crystal  space group  functional  remark  ΔH_mix relative to SrSbO2Cl (Cmcm) and BaSbO2Cl (Cmcm) [meV atom⁻¹]
ordered Ba0.5Sr0.5SbO2Cl  Amm2  WC  doubtful: it includes the strain energy of another functional's geometry  4.199